Calculated properties

Q: What does DFT-r2SCAN give for Ta3Nb2Ir15 [P4/mmm]?
A: The enthalpy of formation is -0.7 eV per atom.

Q: What does DFT-r2SCAN give for SrCuIn5 [I4mm]?
A: The mass per unit volume is 6.74 g cm⁻³ and the ΔE vs. competing phases is 13 meV atom⁻¹.

Q: What does DFT-r2SCAN give for Hf2Nb2Fe4Ge3Si4 [Cmm2]?
A: The enthalpy of formation is -0.3 eV per atom.

Q: What does r2SCAN+DMFT at 600 K give for Ba2HfNb4O9 [P4/mmm] (double counting: following, bands: r2scan, kelvin: 600)?
A: The magnetic-ion PDOS normalized to the total DOS at the poorer DMFT gap edge (0 when the gap is absent or determined by a wide band) is 0.00 %.

Task: estimate the DFT-r2SCAN result for a cubic spinel germanium(IV) nitride(310) slab.
Answer: surface energy σ 2.0 J/m²

Q: What does DFT-PBEsol give for Ti2Cr2GaC3 [P6_3/mmc]?
A: The shear elastic modulus is 149 GPa and the modulus of elasticity is 359 GPa.

Q: What does DFT-HSE06 give for Ba5Ta4O15 [P-3m1]?
A: The net magnetization is 0.0 μB per atom.

Task: estimate the DFT-r2SCAN result for ScIn2N3 [P3m1].
Answer: mass per unit volume 5.80 g cm⁻³, ΔE vs. competing phases 84 meV atom⁻¹ and cohesive energy 4.57 eV per atom